DFT results

Ag2ZnSnO4 in C2/m, (010) surface, thickness t = 8.0 Å by DFT-HSE06 (remark: doubtful: the step to a band edge, which was taken from another method's bands, may not hold here) → valence band maximum below the vacuum level 5.95 eV
Pb3STe2 in I4/mmm, (100) surface, 8.9 Å film by r²SCANh → valence band maximum below the vacuum level 5.05 eV
TlInSe2 in I4/mcm, (101) surface, thickness t = 5.1 Å by r²SCAN+rVV10 → valence band maximum below the vacuum level 5.49 eV
ordered ZnS0.5Se0.5 in P3m1, (11-20) surface, thickness t = 7.8 Å by revTPSS → valence band maximum below the vacuum level 6.05 eV
Hf2ZrSe6 in C2/m, sheet, 1 layer by PBE+D3(BJ) → valence band maximum below the vacuum level 5.48 eV
zinc-blende InSb in F-43m, (110) surface, thickness t = 4.6 Å by r²SCAN+rVV10 → valence band maximum below the vacuum level 4.98 eV [expt.: ionisation energy = 4.84 eV (single crystal, (110) face, 1x1 surface)]
GaAlAsSb in R3m, (11-20) surface, 6.3 Å film by rSCAN → valence band maximum below the vacuum level 5.17 eV
BN, two-dimensional (2D) nanosheet by DFT-r2SCAN → valence band maximum below the vacuum level 6.03 eV
WMoSe3Te in P2/m, two-dimensional (2D) nanosheet, 2 monolayers by PBE+D3(BJ) → valence band maximum below the vacuum level 5.19 eV
β-NaS, (11-20) surface, thickness t = 6.7 Å by DFT-PBE → valence band maximum below the vacuum level 3.89 eV
hexagonal InN, (10-10) surface, thickness t = 12.4 Å by DFT-PBEsol → valence band maximum below the vacuum level 5.27 eV
In2AlAs3 in I-4m2, (100) surface, thickness t = 10.5 Å by DFT-r2SCAN → valence band maximum below the vacuum level 5.20 eV